Simulation summary

Hf substituting for one Ir atom in the outermost plane of stepped Ir(211) was studied in rev-vdW-DF2 (remark: this method missed its lab check on pure metals), where its substitution energy (Hf taken from solid Hf, Ir returned to solid Ir) equals -2.92 eV and its segregation energy (from the like site 4.6 Å deep, negative if this site is favored) equals -0.65 eV.
Within r²SCAN+rVV10 on rescaled rev-vdW-DF2 geometries, Al-terminated Al3Ti(110) with one Ti atom 1.3 Å below the surface replaced by Ru (remark: the same calculation in rev-vdW-DF2 missed its lab check on pure metals) is found to have a substitution energy (Ru taken from solid Ru, Ti returned to solid Ti) of -0.20 eV and a segregation energy (from the like site 4.0 Å deep, negative if this site is favored) of -0.02 eV.
Within r²SCAN+rVV10 on rescaled rev-vdW-DF2 geometries, the Si-terminated NiSi2(111) surface with one Si atom at 3.0 Å depth replaced by Sn (remark: the same calculation in rev-vdW-DF2 missed its lab check on pure metals) is found to have a substitution energy (Sn taken from solid α-Sn, Si returned to solid Si) of 1.34 eV and a segregation energy (from the like site 4.6 Å deep, negative if this site is favored) of -0.06 eV.
substitutional Ru at a top-layer Ni site of the Ni-terminated δ-Ni2Si(100) surface (unit cell with b < a < c) was studied in rev-vdW-DF2 (remark: this method missed its lab check on pure metals; the clean slab may be magnetic), where its substitution energy (Ru taken from solid Ru, Ni returned to ferromagnetic solid Ni) equals 0.84 eV.
Within PBEsol on r²SCAN geometries, Ru-site Nb in amorphous Ru50Ta50 (arithmetic mean over sites) (remark: not checked against measurements; a learned potential made the glass; only 2 sites gave a value) is found to have a substitution energy (against bulk Nb and bulk Ru) of 0.59 eV.
substitutional Si at a site 2.2 Å below the Ta(110) surface was studied in r²SCAN+rVV10 on rescaled rev-vdW-DF2 geometries (remark: the same calculation in rev-vdW-DF2 missed its lab check on pure metals), where its substitution energy (Si taken from solid Si, Ta returned to solid Ta) equals -0.37 eV and its segregation energy (from the like site 4.6 Å deep, negative if this site is favored) equals 0.27 eV.
Within rev-vdW-DF2, Sn in place of one Mo atom 0.7 Å below the stepped Mo(321) surface (remark: this method missed its lab check on pure metals; run without spin, though it may be magnetic) is found to have a substitution energy (Sn taken from solid α-Sn, Mo returned to solid Mo) of -1.48 eV and a segregation energy (from the like site 4.0 Å deep, negative if this site is favored) of -2.20 eV.
Within RPBE on rescaled rev-vdW-DF2 geometries, substitutional As at a site 4.6 Å below the Nb(110) surface (remark: the same calculation in rev-vdW-DF2 missed its lab check on pure metals) is found to have a substitution energy (As taken from gaseous AsH3 minus 3/2 H2, Nb returned to solid Nb) of -1.31 eV.